formula & space group & functional & result \\
\hline
tetragonal Fe$_{2}$MnGa & #123 & r2SCAN & magnetic moment at the Fe site 2.67 μB; magnetic moment at the Mn site 3.16 μB; magnetic moment at the Ga site -0.15 μB \\
SbO(PO4) & P212121 & r2SCAN & electron effective mass along a 0.45 m₀; electron effective mass along c 0.50 m₀; m$_{e}$*[010] 0.59 m₀ \\
monoclinic C$_{10}$H$_{18}$N$_{2}$O$_{7}$ & #7 & r2SCAN+rVV10 shifted to the HSE06 gap & zero-frequency electronic refractive index 1.62; ε$_{∞}$ 2.61; refractive index n (λ = 589 nm) 1.63; Δn (long-wavelength limit) 0.063; birefringence value (Δn) at λ = 589 nm 0.067; Abbe value 69 \\
hexagonal Zr$_{3}$O & #182 & r2SCAN & ε$_{2}$ at 3 eV excluding the intraband (Drude) term 14; ε$_{2}$ at 5 eV excluding the intraband (Drude) term 8.0 \\
tetragonal ZrNbNi$_{2}$Ge$_{4}$ & #99 & r2SCAN & unscreened free-carrier plasma energy ħω_p 2.81 eV; lowest principal unscreened plasma frequency 2.30 eV; ħω of the lowest plasmon 18.39 eV; α$_{s}$ (opaque sample) 44 %; luminous transmittance T$_{lum}$ for a 10 nm thin film 20 %; hyperbolic bandwidth 0.00 eV \\
orthorhombic La$_{3}$Ni$_{2}$Si$_{3}$ & #63 & r2SCAN & nearest-neighbour bond length d(Ni–Si) 2.33 Å; nearest-neighbour bond length d(La–Si) 3.05 Å \\
trigonal KTlPaCl$_{6}$ & #163 & r2SCAN+rVV10 shifted to the HSE06 gap & direct optical absorption onset E$_{onset}$ at 1 μm⁻¹ 4.74 eV; calculated onset energy in excess of the band gap E$_{g}$ 1.35 eV; direct optical absorption onset E$_{onset}$ at 10 μm⁻¹ 6.14 eV; direct-transition absorption coefficient α(589 nm) 0.00 per μm; ideal solar cell efficiency η (thickness L = 0.5 μm, direct absorption) 0.2 % \\
cubic NaBa$_{2}$CuH$_{6}$ & #225 & r2SCAN shifted to the HSE06 gap & direct-transition absorption coefficient α(589 nm) 5.2 per μm; ideal solar cell efficiency η (thickness L = 0.5 μm, direct absorption) 25.2 % \\
hexagonal Nb$_{3}$Sb$_{2}$S$_{6}$ & #193 & r2SCAN & mean Bader charge on niobium atoms 1.59 e; mean Bader charge on antimony atoms 0.50 e; mean Bader charge on sulfur atoms -0.96 e \\
tetragonal CoNi$_{4}$Zn$_{5}$ & #123 & r2SCAN & absorption cross section per unit volume of a small sphere in water from 400 to 700 nm 23 μm²/μm³; absorption cross section per unit volume of a small sphere in water from 700 to 1350 nm 5.1 μm²/μm³ \\
triclinic C$_{10}$H$_{10}$N$_{2}$O$_{8}$S$_{2}$Zn & #2 & r2SCAN+rVV10 shifted to the HSE06 gap & n (λ = 589 nm, E at 19° to a) 1.56; refractive index at 589 nm normal to the ab plane 1.81; refractive index at 589 nm in a direction 22° from the b axis 1.92 \\
orthorhombic DyMoB$_{4}$ & #55 & r2SCAN & B/G 1.11; speed of sound (longitudinal) 7.89 km s⁻¹; transverse wave speed c$_{T}$ 5.05 km s⁻¹; average elastic wave velocity v$_{m}$ 5.55 km s⁻¹; Debye temperature 753 K; κ$_{ph}$,min 2.1 W m⁻¹ K⁻¹ \\